DFT results

| crystal | space group | system | theory | remark | result |
|---|---|---|---|---|---|
| hydrolytic cleavage of the silicon–nitrogen bond of the SiCN model compound Si(OH)₃-N(CH₃)SiH₃ facilitated by aqueous H₃PO₄ | - | 3 additional explicit water molecules, 1 M etchant, associative mechanism | r2SCAN-D4/SMD//B3LYP-D4 | this method missed its lab check | ΔG(separated reactants → reactant complex) at 25 °C 5.0 kJ mol⁻¹; Gibbs free energy of the first transition state (Si-O bond formation) relative to the separated reactants at 25 °C 27.2 kJ mol⁻¹; relative Gibbs energy of intermediate 1 (adduct, 25 °C, separated reactants = 0) 14.6 kJ mol⁻¹; second-intermediate free energy referenced to the free reactants (adduct, 25 °C) 16.6 kJ mol⁻¹; relative Gibbs energy of the post-reaction complex (25 °C, separated reactants as zero) -59.5 kJ mol⁻¹ |
| Cu-Al compound CuAl₂ | I4/mcm, #140 | Sb_Cu, rich limits from the elemental reference phases or the onset of spontaneous vacancy formation, neglecting secondary compound phases | r2SCAN | not checked against measurements | heat of solution of bulk antimony at the Cu-rich limit 2.57 eV; heat of solution of bulk antimony at the Al-rich limit 2.09 eV |
| zincite (ZnO) | - | Cd_Zn, neutral charge state | PBEsol (partly with r2SCAN force constants) + T-matrix | not checked against measurements | lowest resonant phonon-scattering frequency, sharp or broad, from the scattering phase shifts 2.1 THz |
| TiO₂(001) (anatase, hydroxylated, terminal OH at 4.7 nm⁻²) | - | N atom (in C8H26N4Zr; bonded to H, 2 C and Zr; donating an H bond to O; one of 2 alike) of reacted Zr(NMe2)4 (turned into C8H26N4Zr (with H2 from the slab, on O)), surface concentration Γ = 0.78 nm⁻² | r2SCAN ΔSCF on r2SCAN+rVV10 geometries | its lab check passed, but had no case like this; the real surface's full reconstruction is left out; other products may be lower | N 1s core-level binding energy (CLBE, from the surface's pre-adsorption vacuum level, aligned to one measured peak) 404.98 eV |
| amorphous SiO₂ with a surface OH density of 4.1 nm⁻² | - | band of the symmetric Si-Cl stretch of Cl bonded to Si (mixed with the skeletal bend at Si bonded to C, two Cl and O; one mode per cell) at the reacting site before the step O-H* + O-Si(nPr)Cl2* → (O)2Si(nPr)Cl* + HCl (earlier: Si(nPr)Cl3 binds at O-H and loses Cl as HCl), supercell cross-section 1.5 nm² | rev-vdW-DF2 | such values missed their lab check in r2SCAN+rVV10; one small patch, and a learned potential made the glass; less sure, as it couples to atoms that were held | harmonic normal-mode frequency 489 cm-1 |
| w-Al₀.₆₇Sc₀.₃₃N(0001) capacitor (Pt(111) electrodes, shorted, V = 0) | - | 8 cation planes thick, ordered alloy with zigzag chains of the rarer cation, fcc Pt strained to fit the film, single domain, with 1/3 F added for each outermost cation at its top interface, at the top electrode | PBEsol on r2SCAN+rVV10 geometries | the same calculation in r2SCAN+rVV10 missed its lab check; an interface reacted; includes any change in the interface's bonding | electron barrier with polarization pointing away from the electrode minus that with it pointing toward the electrode 1.03 eV |
| V_Ga near the Al₂O₃/In₀.₅Ga₀.₅As(001) interface with As termination | - | d = 2.4 Å from interface 2 into In₀.₅Ga₀.₅As, bottom As-terminated (001) face of In₀.₅Ga₀.₅As facing Al₂O₃, 4-fold As coordination | TASK | one site in one model; shallow levels aren't counted; the defect moves or rebonds away from this site | q(EF = E_VBM), In₀.₅Ga₀.₅As 1 e; equilibrium charge state with EF at the conduction band edge of In₀.₅Ga₀.₅As -3 e |
| layered hexagonal (held flat) Al0.67Sc0.33N with Zn on 8.33% of the cation sites and Si on 8.33% of the cation sites | - | stress-free, one quasi-random Al24Sc16Si4Zn4N48 cell | r2SCAN+rVV10 | - | V/N_cation 21.89 Å³; lattice constant ratio (c/a) 1.255 |
| monoclinic HfO2 | P21/c | vacancy of Hf next to a vacancy of O, on the O site with 3 Hf neighbours at a mean 2.08 Å, net spin 2 μB at charge +2 and 1 μB at charge +1 | HISS | - | ΔQ (+2/+1) 3.21 amu^½ Å; maximum atomic displacement between charge states +2 and +1 0.21 Å |
| Si–H bond cleavage in SiH₂(OH)-H by OH⁻ in aqueous solution | - | with 3 extra explicit water molecules and 1 M etchant, via an associative route other than the lowest route identified | LC-ωPBE-D3(BJ)/SMD//B3LYP-D4 | this method missed its lab check | ΔG‡(25 °C, largest rise from reactants or any earlier minimum) 66.4 kJ mol⁻¹ |
| 4H-SiC | - | As_Si-Cl_C, on the hexagonal C and hexagonal Si sites, magnetic moment 0 μB in the +2 charge state and 1 μB in the +1 state, metastable configuration at charge +2 | DD-r2SCAN | other motions may carry the capture; the carrier moves to other atoms on the way, and a lower barrier may exist; depends on the cell's size; such barriers missed their lab check, and real ones can be far lower | Marcus barrier for conduction-band electron capture by the +2 charge state 0.16 eV |
| gas-phase conversion of Hf(CH₃O)₄ to Hf(NH₂NH)(CH₃O)₃ via protonolysis by N₂H₄ with release of CH₃OH | - | - | PBE0-D3(BJ)//ωB97X-D3(BJ) | the same calculation in ωB97M-V missed its lab check on activation energies; the saddle lies below the separated products | H(TS) − H(separated reactants) at 298 K on the singlet (S = 0) surface -0.5 kJ mol⁻¹ |
| diamond cubic Si | Fd-3m, #227 | Zn_Si-Coᵢ, charge 0, spin 1/2, about Cs symmetry, nucleus: Zn with 4 Si at 2.29 to 2.60 Å and 1 Co at 2.40 Å, part of the defect, 2.4 Å from the atom with the most spin | r2SCAN on HSE06 geometries | the ground state is unsure; may be spin-contaminated; the sign means little, as η is near 1 | ⁶⁷Zn quadrupolar coupling constant CQ 36.9 MHz |
| an N vacancy near the interface of amorphous Al2O3 on amorphous Si3N4 | - | 3.1 Å into the amorphous Si3N4 from interface 2, at a site bonded to 3 Si | HSE06 | one site in one model | total spin magnetization in charge state -1 0.00 μB; d_min(Si–Si) across the vacancy, q = -1 2.41 Å |
| ordered In₀.₂₅Al₀.₇₅P | P-43m, #215 | Ge_In, alloy with an ordered atomic arrangement | DD-RSH-CAM | - | nearest-neighbour distance dNN of Ge (neighbour: P), charge +1 2.36 Å; Ge displacement from the ideal lattice site, charge state +1 0.02 Å; nearest-neighbour distance dNN of Ge (neighbour: P), charge 0 2.41 Å; Ge displacement from the ideal lattice site, charge state 0 0.02 Å |
| N-terminated (10-11) surface of epsilon-phase TaN containing one Ru-on-Ta point defect at a depth of 3.3 Å | - | - | RPBE on rescaled rev-vdW-DF2 geometries | the same calculation in rev-vdW-DF2 missed its lab check on pure metals | substitution energy of Ru for Ta relative to bulk Ru and bulk Ta 2.85 eV |
| AlH(CH₃)F* dissociation to Al(CH₃)F* + H* on the RuAl(110) surface exposing both Al and Ru | - | - | rev-vdW-DF2 | - | TS Al···H distance (bond cleavage) 2.51 Å; imaginary frequency of the transition state (magnitude, rigid slab) 418 cm-1; net adsorbate charge at the transition state from Bader analysis 0.13 e; E_ZPE(TS) − E_ZPE(IS) -0.06 eV |
| diamond (C) | - | B_C-N_C, charge -1, spin 1/2, about Cs symmetry, nucleus: C with 4 C at 1.53 to 1.54 Å, 3.74 Å from the atom with the most spin, mean of 2 alike | HSE06 | - | A(¹³C) principal value (smallest in magnitude) 11.8 MHz; intermediate-magnitude principal value of the ¹³C hyperfine tensor 12.0 MHz; largest-magnitude principal component of the carbon-13 HFC tensor 15.0 MHz; core polarisation term of the ¹³C isotropic HFCC -0.63 MHz |
| Hf₀.₅Zr₀.₅O₂:Sc (12.5 cat%) in the monoclinic P21/c phase with compensating V_O on 3.12% of sites | - | coherent with the (111) plane of the polar phase at +2% biaxial strain, in its own most stable orientation, one SQS supercell (Hf₁₄Zr₁₄Sc₄O₆₂) | HSE06 on r2SCAN+rVV10 geometries | not checked against measurements; the polar phase is strongly distorted | energy above the polar Pca2_1 film 9.5 meV per formula unit |
| amorphous In-Ga-Zn oxide (In:Ga:Zn = 3:1:1) | - | In atom (bonded to 6 O; 3.85 Å from the defect) at an O vacancy holding one H (charge -1; as H on metal; the missing O was bonded to 4 In; nearest metals In at 2.2 Å, In at 2.3 Å, In at 2.5 Å, In at 2.6 Å and Ga at 3.5 Å) | HSE06 on r2SCAN geometries | such values missed their lab check, which had only other elements; a learned potential made the glass; it may ionize in a larger cell; metals trap two of the electrons, and in HSE06 such forms are almost never as stable as charge +1; the sign means little, as η is near 1 | nuclear quadrupole interaction constant C_Q(¹¹⁵In) 207 MHz |
| the reaction Ti(CH3)2Cp2* → Ti(cyclo[CCHCHCHCH])(CH3)2(Cp)* + H* on Si-terminated C54-TiSi2(111) precovered with 5.5 I per nm² | - | 1.82 nm² cell | rev-vdW-DF2 | this method missed its lab check on clean surfaces' barriers; the surface itself rearranges; the layer rearranges into a higher form than its reference, and a lower one may exist; the clean surface was searched harder than the layer | coverage-induced shift of the transition-state energy from its clean-surface value, both relative to the gas phase 0.52 eV |
| clean (111)-oriented Cu₂O surface | - | surface O atom (bonded to Cu, and to C and Ga of the adsorbate; 0.8 Å above the adsorbate-free surface's top heavy atom) beside reacted GaEt3 (split into C4H10Ga (on O) and C2H5CuO (with CuO from the slab, with no bond to the surface)), surface concentration Γ = 0.81 nm⁻² | r2SCAN ΔSCF on r2SCAN+rVV10 geometries | its lab check passed, but had no case like this; another termination may be more stable; the surface is metastable, as it has a lower form; includes a rearrangement of the slab; other products may be lower | O 1s core-level binding energy (CLBE, from the surface's pre-adsorption vacuum level, aligned to one measured peak) 536.10 eV; O 1s chemical shift referenced to the substrate's own O 1s line 0.37 eV; O 1s initial-state shift vs. the substrate line -0.69 eV; ΔBE_final(O 1s) vs. substrate peak 1.06 eV |
| clean platinum (111) surface | - | ordered monolayer of the alcohol C4H10O (R-OH → RO* + ½ H2, R = butyl), Γ = 3.75 molecules nm⁻², 1/cell | BEEF-vdW on rev-vdW-DF2 geometries | not checked against measurements | reaction energy per molecule relative to the uncoated surface and gas-phase molecules (negative = favorable) 0.47 eV; bare-surface work function Φ0 5.93 eV |
| N-doped Si₃Ge (P-4m2, 1.04% of Si sites substituted, 3.8×10²⁰ cm⁻³) | - | ordered alloy, neutral dopants in periodic images, 4 Si neighbours, cell of undoped host at r2SCAN, Cs, no SOC | TASK on r2SCAN geometries | not checked against measurements; another form is close in energy, and other methods may prefer it | magnetic moment per dopant atom 1 μB; μ(N) 0.05 μB; magnetic moment on the nearest neighbors of N 0.29 μB |
| bilayer of a-Al₂O₃ on top of a-InGaZn₄O₇ | - | W on Zn's site with added H (charge +5; 1.9 Å into the amorphous InGaZn4O7 from the interface; nearest its centre are O at 0.9 Å, H at 1.3 Å and W at 1.3 Å) in a stack | PBEsol on HSE06 geometries | atoms' shifts narrowly missed their lab check; one small model of the interface; includes a wider rearrangement of the stack; an unsure alignment | defect-induced O 1s core-level binding-energy shift without final-state effects, for an individual atom 0.9 Å from the defect centre 0.80 eV; defect-induced O 1s core-level binding-energy shift without final-state effects, for an individual atom 1.8 Å from the defect centre 1.50 eV; change in O 1s binding energy on introducing the defect (initial-state model, single atom, lower in value of 2 kinds of site 2.2 Å from the defect centre) 0.99 eV; defect-induced initial-state O 1s binding-energy shift for one atom 2.2 Å from the defect center (higher-valued of 2 site types at that distance) 1.41 eV; defect-induced O 1s core-level binding-energy shift without final-state effects, for an individual atom 2.6 Å from the defect centre 0.85 eV; defect-induced Zn 2p core-level binding-energy shift without final-state effects, for an individual atom 2.8 Å from the defect centre 0.54 eV |
| non-crystalline In–Ga–Zn oxide with [In]:[Ga]:[Zn] = 1:2:1 | - | O atom (bonded to 1 In, 1 Ga and 1 Zn; 3.24 Å from the defect) at an O vacancy (charge +2; the missing O was bonded to 1 In and 2 Ga; nearest metals In at 2.4 Å, Ga at 2.4 Å, Zn at 2.7 Å, Zn at 2.8 Å and Zn at 3.0 Å) | r2SCAN | not checked against measurements; a learned potential made the glass; without the cell's charged background, about 0.2 eV higher per unit of positive charge; with the core hole its sign may differ | initial-state oxygen 1s core-electron binding energy minus its mean value in the film without defects -0.16 eV; O 1s binding energy shift without final-state effects, relative to the same atom in the absence of the defect -0.21 eV |
| (Ca, Hf)-codoped w-AlN with Ca on 8.33% and Hf on 8.33% of cation sites | - | film orientation (0001), biaxial strain +1%, one Al₄₀Ca₄Hf₄N₄₈ SQS, switching path: uniform, via layered hexagonal | PBEsol | not checked against measurements | polarisation switching barrier 256.9 meV per formula unit; ΔE between final and initial polarization states, E_final − E_initial, with dopants kept on their original sites 13.4 meV per formula unit; half of the polarisation reversal 2P_s along the c-axis 115.8 μC cm⁻² |
| m-WO₃(001)-supported Co_3 cluster (bare support) | - | no chemical reaction with the support | PBEsol | the same calculation in r2SCAN+rVV10 missed its lab check; may include a change of the surface itself; an atom lies within the surface | energy change on going from the flat-lying to the heaped or upright form 0.62 eV |
| gallium phosphide GaP | F-43m, #216 | Mn substituting for Ga at the (111) coherent twin boundary, rotation twin, q = -1, ΔE = E(defect at twin) − E(defect in bulk on the polar fault's lower-energy side) | HSE06 on r2SCAN geometries (VASP) | not checked against measurements; uncertain by about 0.005 eV from the potential step across the fault | site energy at 1.2 Å from the fault center toward the anion face (hexagonal stacking) -0.022 eV; relative energy of the site with local cubic stacking 2.0 Å from the fault midplane on the cation-face side -0.005 eV |
| Si–O bond hydrolysis of SiH(SiH₃)₂–OH (Si cluster model) in water | - | in neat water with 3 additional explicit waters, associative route | ωB97M-V/C-PCM//B3LYP-D4 | this method missed its lab check | ΔG(separated reactants → reactant complex) at 25 °C 15.7 kJ mol⁻¹; relative Gibbs energy of intermediate 1 (adduct, 25 °C, separated reactants = 0) 100.3 kJ mol⁻¹; second-intermediate free energy referenced to the free reactants (adduct, 25 °C) 85.1 kJ mol⁻¹; TS3 free energy vs. free reactants (Si-O bond rupture, 25 °C) 88.4 kJ mol⁻¹; relative Gibbs energy of the post-reaction complex (25 °C, separated reactants as zero) 14.8 kJ mol⁻¹ |
| Sb lattice diffusion in face-centred cubic Ir | - | - | RPBE | the same calculation in r2SCAN missed its lab check | activation energy for diffusion (including any defect formation energy) 3.51 eV |
| bilayer of a-HfO₂ on top of a-In₃GaZn₂O₈ | - | Hf atom (bonded to 6 O at 2.02 to 2.47 Å and 1 H at 2.33 Å; bonded to the added H; 4.5 Å into the amorphous HfO2 from the interface) at interstitial H (charge +1; 5.6 Å into the amorphous HfO2 from the interface) in a stack | r2SCAN ΔSCF on HSE06 geometries | atoms' shifts narrowly missed their lab check; one small model of the interface; the frozen core made Hf's shifts 21% too large in test molecules | ΔBE(Hf 4f) vs. the interior mean of defect-free amorphous HfO₂ 0.59 eV |